First-principles data

Within DFT-r2SCAN, a free-standing 0.42 nm thick (110) film of TiAl (titanium aluminide) (space group P4/mmm) (3 atomic layers thick, Al-terminated on both sides, indices refer to the four-atom unit cell) is found to have a relaxed interlayer spacing d_1,2 (layers numbered from the top) of 1.337 Å and a relaxed interlayer spacing d_2,3 (layers numbered from the top) of 1.337 Å. A surface F atom (bonded to Ti; level with the surface's top heavy atom; one of 6 alike) of fluorinated anatase TiO2(001), with 4.7 terminal F per nm² was studied in r2SCAN+rVV10 (remark: the real surface's full reconstruction is left out), where its fluorine–titanium bond length equals 1.74 Å. Within HSE06-D3(BJ)//r2SCAN+rVV10, the reaction O-H* + HfCl4 → O-HfCl3* + HCl on methyl-functionalized amorphous SiO₂ (model of SiOCH) with 2.8 Si-CH₃/nm² and 1.4 OH/nm² (lateral cell area: 1.45 nm²) (remark: r2SCAN+rVV10 missed its lab check on barriers; one patch of a glass that a learned potential made; the slab may have a lower form) is found to have an activation energy from the adsorbed state of 0.69 eV and a saddle-point energy relative to the isolated reactants of -0.39 eV. Within rev-vdW-DF2//r2SCAN+rVV10, SiCl₄(ads) on bare monoclinic-phase HfO₂(1̄11) (coverage 0.76 per nm², reacted: split into SiCl3 (on Hf and O) and Cl (on Hf), 1 Si-Cl bond opened) (remark: not checked against measurements; other products may be lower) is found to have a reactive adsorption energy E_ads vs. gas-phase adsorbate (more negative = stronger binding) of -2.49 eV. Ga_Al in NiAl (nickel monoaluminide) (space group Pm3̄m) (chemical potentials bounded by the elemental phases or spontaneous vacancy formation, competing compounds not considered) was studied in PBEsol on r2SCAN geometries (remark: not checked against measurements), where its E_sol(Ga), Ni-rich, μ_Ga = E_bulk(Ga) equals -0.85 eV and its E_sol(Ga), Al-rich, μ_Ga = E_bulk(Ga) equals 0.27 eV. Within PBEsol (partly with r2SCAN force constants) + T-matrix and Boltzmann transport, Mg_In in ZnInGaO₄ (indium gallium zinc oxide) (space group R3m) (ordered host, 1×10²⁰ defects per cm³ in charge state +1, excluding free-carrier scattering) (remark: the same calculation in r2SCAN missed its lab check on dopants that give free carriers; the defect's scattering is probably a little low; the real, disordered material conducts heat much less well) is found to have a κL (⊥ c, 300 K) of 18.5 W m⁻¹ K⁻¹ and a c-axis lattice thermal conductivity κL at 300 K of 14.8 W m⁻¹ K⁻¹. Within PBE0-D3(BJ) on r2SCAN+rVV10 geometries, the reaction Si-Si + H2O → Si-OH + H-Si of one molecule with one Si-Si bond in a-Si:H supercell of composition H₁₂Si₁₀₈ (hydrogen atomic fraction 10%) (at one 2.43 Å bond picked for a low transition state and for a low product, with the attacked Si bonded to 4 Si, and the leaving Si to 4 Si at angles of 62°, 91° and 119° to the bond) (remark: a learned potential made the glass) is found to have a computed supercell bandgap at the Γ point prior to insertion of the molecule of 2.23 eV, a computed HOMO–LUMO gap of the reactant-complex cell at Γ of 2.24 eV and a computed Γ-point band gap of the product supercell of 2.24 eV. Within ωB97M-V//ωB97X-D3(BJ), the gas-phase ionizing electron–AlCl₂(NSi₂H₆) collision yielding Cl + AlCl(NSi₂H₆)⁺ + 2e with the ion in a rearranged structure (remark: not checked against measurements) is found to have a thermochemical onset at 0 K of 11.86 eV. Within r2SCAN ΔSCF on r2SCAN+rVV10 geometries, a Hf atom (in Cl3Hf; bonded to 3 Cl, and to 3 N of the surface) of the adsorbed product of the step N-H* + HfCl4 → N-HfCl3* + HCl on amorphous Si3N4 with 4.3 NH2 and 4.3 NH per nm² (coverage 0.86 per nm²) (remark: not checked against measurements; one small patch, and a learned potential made the glass; the surface is metastable, as it has a lower form; the product may have lower forms; less sure for a transition metal in a compound) is found to have a Hf 4f7/2 initial-state shift vs. Hf bound to 4 Cl in HfCl₄(g) of -2.18 eV. Within LDA on r2SCAN+rVV10 geometries, a free-standing (110) film of 8 cation layers cut from monoclinic (P21/c) ZrO2 (in-plane lattice relaxed, with areas as cut, bare) (remark: not checked against measurements) is found to have a surface energy σ (mean of both faces) of 1.5 J m-2, a relative energy with the bulk monoclinic (P21/c) phase set to zero of 463.4 meV per cation and a magnitude of the vacuum-level step across the film of 0.00 eV. the decomposition of surface-bound MoO₂Cl to surface-bound MoOCl and oxygen adatom on Mo(110) was studied in rev-vdW-DF2 (remark: this method puts whole depositions too far uphill), where its reaction energy at infinite separation of the adsorbed species equals -0.64 eV. Within PBE0-D3(BJ)//ωB97X-D3(BJ), electron-impact ion-pair formation from gas-phase CH₂FI giving CHFI⁺ and H⁻ (remark: not checked against measurements) is found to have a thermochemical onset at 0 K of 11.62 eV. Within DFT (LDA), La-doped wurtzite AlN with La on 8.33% of cation sites (film orientation (0001), +3% biaxial strain, Al₄₄La₄N₄₈ simulation cell, one quasi-random structure) (remark: not checked against measurements) is found to have a stiffened longitudinal acoustic velocity along c of 9.03 km s⁻¹. The reaction HF(g) → HF(surface, split or whole) on rearranged form of amorphous Al2O3 with OH, after adsorbing 3.6 HF per nm² (1.11 nm² cell) was studied in HSE06//r2SCAN+rVV10 (remark: not checked against measurements; a rebuilt layer, which a real surface needn't reach; one patch of a glass that a learned potential made), where its cumulative average reaction energy up to this coverage, starting from zero equals -1.31 eV and its average reaction energy from 1.8 per nm² to this coverage equals -1.17 eV. Within r2SCAN+rVV10//rev-vdW-DF2, the surface dissociation step TiHCl* + * → TiH* + Cl* on N/Ti-terminated TiN(100) (remark: this method puts whole depositions too far uphill) is found to have a reaction energy at infinite separation of the adsorbed species of 1.44 eV. A full inhibitor layer of 1-octanethiol (bound by OctSH → C8H17S* + ½ H2) on pristine Cu(111) (lateral cell area 1.48 nm², 6.1 molecules per square nanometre) was studied in r2SCAN+rVV10, where its maximum opening diameter after the weakest-bound molecule is lost equals 2.4 Å, its θ_vdW equals 0.98, its widest opening diameter equals 0.4 Å and its average layer height above the surface, taken at the molecules' uppermost atoms equals 13.0 Å. An O atom (bonded to 2 In and 2 Ga; 3.61 Å from the defect) at interstitial H (charge +1; as a hydroxyl; nearest metals In at 2.4 Å, In at 2.5 Å, In at 2.6 Å, Ga at 3.1 Å and In at 3.1 Å) in amorphous In-Ga-Zn oxide (In:Ga:Zn = 3:1:1) was studied in DFT-r2SCAN (remark: such values missed their lab check; a learned potential made the glass), where its ¹⁷O C_Q equals 4.34 MHz and its asymmetry parameter of the nuclear quadrupole interaction equals 0.57. Within ωB97M-V//ωB97X-D3(BJ), gaseous SiI (name: iodosilylidyne radical) (remark: not checked against measurements) is found to have an IE_v of 7.16 eV, an electron affinity (vertical) of 1.21 eV, an adiabatic electron affinity Eea of 1.42 eV and a negative-ion vertical detachment energy of 1.52 eV. Within LAK + Boltzmann transport with a constant mean free path, Hf5CuSb3 (space group P63/mcm) (r2SCAN structure) (remark: the same calculation in r2SCAN missed its lab check; so anisotropic that a polycrystal's value can lie far from the mean) is found to have an apparent carrier conc. n_Hall at 295 K (from magnitude of avg. RH) of 1.43 ×10²² cm⁻³ and a Hall mobility at 295 K normalized to a 1 nm mean free path of 1.97 cm²/Vs. A surface Ni atom (bonded to 5 Si, and to Ga of the adsorbate; 0.1 Å below the adsorbate-free surface's top heavy atom) beside intact adsorbed GaEt3 on clean NiSi(010) (Pnma setting, b the shortest axis) (at a coverage of 0.89/nm²) was studied in PBEsol ΔSCF on r2SCAN+rVV10 geometries (remark: its lab check passed, but had no case like this; the thin slab distorts; the surface is metastable, as it has a lower form; partly dissociated, with a bond stretched by over 18%; at best metastable, as a reacted form is lower), where its Ni 2p3/2 BE shift from the substrate signal equals -0.55 eV. Within DFT (LDA), Lu-doped wurtzite GaN with Lu on 16.7% of cation sites (film orientation (0001), -1% biaxial strain, Ga₄₀Lu₈N₄₈ simulation cell, one quasi-random structure) (remark: not checked against measurements) is found to have a thickness-mode electromechanical coupling coefficient kt² of 3.2 %. Within PBE0-D3(BJ), the gas-phase reaction Ge(OEt)4 + H2O → Ge(OH)(OEt)3 + EtOH is found to have an imaginary frequency of the transition state (absolute value) of 865 cm⁻¹, an interatomic distance between oxygen and hydrogen in the transition state, for the bond that breaks of 1.283 Å, an interatomic distance between germanium and oxygen in the transition state, for the bond that breaks of 1.930 Å, a length of the incipient O-H bond at the first-order saddle point of 1.139 Å and a length of the incipient Ge-O bond at the first-order saddle point of 1.997 Å. Within rev-vdW-DF2, an adlayer of CO on Si-terminated tetragonal WSi2(112) (1.24 nm² cell) (remark: the surface itself rearranges; at best metastable in rev-vdW-DF2; lies above a mixture of thinner and denser layers in rev-vdW-DF2) is found to have a work function at an adsorbate density of 9.6 nm⁻² of 6.15 eV and an adsorbate Bader charge, averaged over the adlayer, at 9.6 adsorbates/nm² of -0.62 e. Within harmonic transition-state theory on rev-vdW-DF2, *CHC → *C2 + *H on CN*-precovered Ru(0001), 3.9 CN* nm⁻² (simulation cell of 1.02 nm² in the surface plane) (remark: this method missed its lab check on clean surfaces' barriers) is found to have a base-10 logarithm of the forward reaction rate constant in s⁻¹ at 200 °C of -0.4, a base-10 logarithm of the forward reaction rate constant in s⁻¹ at 300 °C of 2.1, a base-10 logarithm of the forward reaction rate constant in s⁻¹ at 400 °C of 3.8 and a log10 of the reverse rate constant in s⁻¹ at 300 °C, per site at unit coverages of 7.7.